Computed values

polar Pca2₁ phase of Hf₀.₇₅Zr₀.₂₅O₂ with 6.25 cat.% Si, unstressed, disorder represented by a single Hf₂₃Zr₇Si₂O₆₄ quasirandom cell
functional: GGA-PBEsol
remark: not checked against measurements
mean electronic dielectric constant: 5.12

a shorted capacitor of wurtzite Al0.86B0.14N (0001) between N-ended TiN(111) electrodes, 8 cation planes thick, ordered alloy with zigzag chains of the rarer cation, rock-salt TiN strained to fit the film, single domain, planes counted from the interface that the polarization points away from
functional: r2SCAN+rVV10
remark: not checked against measurements; an electrode reconstructed; an interface reacted
cation–anion polar displacement along the film normal in cation plane 7: 0.56 Å
cation–anion polar displacement along the film normal in cation plane 8: 0.59 Å

a 6-atom Co cluster on bare IrO2(110), lowest form found, unreacted with the surface
functional: r2SCAN+rVV10
remark: this method missed its lab check; may include a change of the surface itself; the thin slab distorts; the reference is hcp Co, though this method puts fcc lower
per-atom energy with the bulk metal as zero: 0.45 eV

gas-phase protolysis Pt(MeCp)(CH3)I2 + HI → Pt(MeCp)I3 + CH4
functional: ωB97M-V//ωB97X-D3(BJ)
remark: this method missed its lab check on activation energies
298 K activation enthalpy for the singlet channel measured from the separated-reactant asymptote: 136.7 kJ mol⁻¹

Sb substituting for Ru in amorphous Ru₄₆W₂₈N₂₆, average over sites
functional: r²SCAN
remark: not checked against measurements; a learned potential made the glass; only 2 sites gave a value
energy of substitution with Sb and Ru chemical potentials taken from the bulk elements: 0.15 eV

ZnF₂(110), ligand transfer F* + AlCl(CH3)2 → Cl* + AlF(CH3)2, which hands Cl to a top Zn atom (originally bonded to 5 F; already with 1 Cl in place of as many F), surface area of 1.65 nm² per cell
functional: rev-vdW-DF2//r2SCAN+rVV10
remark: r2SCAN+rVV10 missed its lab check on barriers; a higher saddle may lie on the way; a lower path may exist; other bonds change too
reaction barrier with respect to the path's starting point: 0.35 eV
ETS relative to the separated reactants: -1.35 eV
energy barrier of the back reaction from the adsorbed products: 0.06 eV

hafnium carbide (HfC) [#225], iron-on-hafnium substitution
functional: optB86b-vdW on r2SCAN geometries
remark: not checked against measurements
Fe impurity formation energy, referenced to bulk Fe and bulk Hf: 4.89 eV

HBr-covered tetragonal SrTiO₃(001), SrO-terminated, at 2.5 HBr per nm², starting from the bare surface, surface area of 1.21 nm² per cell
functional: rev-vdW-DF2//r2SCAN+rVV10
vacuum potential energy step change from the unmodified surface, relative to the deep-slab potential: 2.93 eV

amorphous In-Zn mixed oxide with a molar In-to-Zn ratio of 1:3, O atom (bonded to 4 Zn; to 1 In and 3 Zn without the defect; 3.90 Å from the defect) at interstitial H (charge -1; as a hydroxyl; nearest metals Zn at 2.3 Å, Zn at 2.4 Å, Zn at 2.4 Å, In at 2.7 Å and Zn at 2.8 Å)
functional: r²SCAN
remark: not checked against measurements; a learned potential made the glass; it may ionize in a larger cell; metals trap two of the electrons, and in HSE06 such forms are almost never as stable as charge +1; includes a lasting rearrangement of the glass; without the cell's charged background, about 0.2 eV higher per unit of positive charge; with the core hole its sign may differ
ΔEB(O 1s, initial state) with respect to the pristine-film O average: -0.57 eV
initial-state O 1s core-level binding energy shift relative to the same atom in the defect-free structure: -0.30 eV

4H-silicon carbide, carbon antisite on the silicon site complexed with a vanadium-on-silicon substitution, 4H polytype, charge -1, spin 1, on the quasi-cubic site of Si and the quasi-cubic site of Si, about C1 symmetry, nucleus: V with 4 C at 2.01 to 2.05 Å, part of the defect and with the most spin
functional: HSE
remark: transition-metal guests' couplings missed their lab check; the orbital term is left out, and may be large
A_iso(⁵¹V): -66.6 MHz
vanadium-51 axial hyperfine parameter b (with A∥ = a + 2b): 7.54 MHz

alpha-alumina [#167], cobalt at an interstitial site, charge state +1, 2 unpaired electrons, free-carrier scattering neglected, defect concentration 1 × 10²⁰ cm⁻³
functional: PBEsol (partly with r2SCAN force constants) + T-matrix and Boltzmann transport
remark: the same calculation in r2SCAN missed its lab check on dopants that give free carriers; the defect's scattering is probably a little low; leaves out scattering by the defect's spin or reorientation
mean phonon scattering rate at 2 THz due solely to defect-induced IFC changes: 0.86 ns⁻¹
mean phonon scattering rate at 3 THz due solely to defect-induced IFC changes: 4.8 ns⁻¹
mean phonon scattering rate at 4 THz due solely to defect-induced IFC changes: 17 ns⁻¹
mean phonon scattering rate at 6 THz due solely to defect-induced IFC changes: 79 ns⁻¹
mean phonon scattering rate at 8 THz due solely to defect-induced IFC changes: 140 ns⁻¹
mean phonon scattering rate at 12 THz due solely to defect-induced IFC changes: 160 ns⁻¹

cubic indium oxide, ruthenium-on-indium substitution, In site with 6 O ligands, mean bond length 2.18 Å, net spin moment 2 μB when the charge is +1 and 1 μB when it is 0
functional: r²SCAN
remark: one charge would lose its carrier to a band; the host also self-traps holes; such energies were too low in their lab check
vertical emission energy for radiative capture of a hole by the defect in charge state 0: 1.37 eV

C diffusion along the coincidence interface of Mo(110) with N-terminated wurtzite AlN(000-1), near-coincidence 6:5 cell, rotated through 19.5°, AlN layer under 1.4% and -0.6% in-plane strain
functional: RPBE
remark: the same calculation in r2SCAN missed its lab check; an idealized interface
energy of C in the substitutional position above its ground-state configuration there: 0.00 eV

tantalum nitride (TaN) [#189], iodine at an interstitial site, most stable site, I takes a site of N and pushes that atom out, I next to 5 Ta and 5 N, host Ta/N displaced off the lattice sites
functional: r²SCAN
remark: rough, from a coarse k-mesh
V_rel: 28.0 Å^3

amorphous In-Zn mixed oxide with a molar In-to-Zn ratio of 5:1, O atom (bonded to 3 In and 1 Zn; to 2 In and 2 Zn without the defect; 3.41 Å from the defect) at interstitial H (charge -1; as a hydroxyl; nearest metals Zn at 2.3 Å, Zn at 2.6 Å, In at 2.7 Å, In at 2.7 Å and In at 3.0 Å)
functional: LAK on r2SCAN geometries
remark: such values missed their lab check; a learned potential made the glass; it may ionize in a larger cell; metals trap two of the electrons, and in HSE06 such forms are almost never as stable as charge +1; includes a lasting rearrangement of the glass
¹⁷O C_Q: 3.30 MHz

CCHCHCHCC adsorbed on Ir(111) precovered with 3.9 N per nm², 1.03 nm² cell
functional: r2SCAN+rVV10//rev-vdW-DF2
remark: the same calculation in rev-vdW-DF2 missed its lab check on clean surfaces
formation energy relative to CH₄(g) and H₂(g): 7.94 eV
ΔE_ads relative to the clean surface (positive = weaker adsorption): 1.01 eV

Se_N substitutional at a three-Ga-backed N dangling-bond site near a Si₃N₄/polar-face GaN interface, 1.0 Å into the GaN from its (0001̄) nitrogen-face interface with Si₃N₄ (interface 2)
functional: HSE
remark: one site in one model; not checked against measurements
passivation reaction energy (negative if exothermic) exchanging atoms with trigonal Se and N2 molecules (Fermi level at mid-gap of GaN): -0.50 eV

Br-doped γ-InSe (space group R3m), 3.12% Br on the Se sublattice, 5.3×10²⁰ cm⁻³, bulk layered crystal, ordered array of neutral dopants, site bonded to 3 In in the upper half of its layer (along z), undoped r2SCAN+rVV10 lattice, site symmetry 3m, no SOC
functional: LAK on r2SCAN+rVV10 geometries
remark: the same calculation in HSE06 missed its lab check; another form is close in energy, and other methods may prefer it
calculated ΔEg on doping (host-like band edges): -0.019 eV

gas-phase dissociative electron attachment e⁻ + Y(NH2)(OEt)2 → Y(NH2)(OEt)⁻ + OEt
functional: ωB97M-V//ωB97X-D3(BJ)
remark: not checked against measurements; a structure keeps a stray imaginary mode
thermochemical onset at 0 K: 4.05 eV

boron arsenide (BAs) [#216], (100) biaxial tension, equal in-plane strains, zero out-of-plane normal stress
functional: HSE06 on r2SCAN geometries
remark: on a coarse k-mesh that may miss the band edges
energy gap Eg at the strain of maximum r2SCAN stress: 0.00 eV

monoclinic HfO2 [P21/c], C on O's site next to Lu on Hf's site, charge 0, spin 1/2, on the O site with 3 Hf at a mean 2.08 Å, about C1 symmetry, nucleus: O with 1 C at 1.47 Å and 3 Hf at 2.21 to 2.22 Å, 1.47 Å from the atom with the most spin
functional: HSE
¹⁷O HFC principal value Aii (lowest in magnitude): 0.57 MHz
¹⁷O principal hyperfine coupling constant (middle by magnitude): 2.40 MHz
¹⁷O principal hyperfine coupling constant (largest in magnitude): -31.9 MHz
core-polarisation term of the isotropic ¹⁷O HFCC: 7.74 MHz

luzonite Ga₀.₇₅Al₀.₂₅As [#215], lithium at an interstitial site, chemically ordered alloy
functional: r²SCAN
Q_Bader(Li), q = +1: 0.87 e

amorphous In-Ga mixed oxide with a molar In-to-Ga ratio of 3:1, O atom (bonded to 4 In; 2.83 Å from the defect) at an O vacancy (charge +2; the missing O was bonded to 3 In and 1 Ga; nearest metals In at 2.2 Å, Ga at 2.2 Å, In at 2.3 Å, In at 2.5 Å and In at 3.3 Å)
functional: r²SCAN
remark: not checked against measurements; a learned potential made the glass; the structure isn't a minimum in HSE06; without the cell's charged background, about 0.2 eV higher per unit of positive charge; with the core hole its sign may differ
ΔEB(O 1s, initial state) with respect to the pristine-film O average: 0.15 eV
initial-state O 1s core-level binding energy shift relative to the same atom in the defect-free structure: 0.45 eV

Si(100)(2×1)-Cl, one Cl atop each dimer atom, etch step (*O)2(*SiCl)SiCl + Cl(g) → (*O)(*SiCl)SiCl2 + *O• (Cl• breaking the Si-O back bond, from the Si side; O inserted in two of its back bonds), surface area of 1.18 nm² per cell
functional: HSE06-D3(BJ)//r2SCAN+rVV10 with a ωB97M-V cluster correction
remark: not checked against measurements; other bonds change too; without the halogen atom's spin-orbit coupling
reaction energy from the separated reactants to the product: -1.91 eV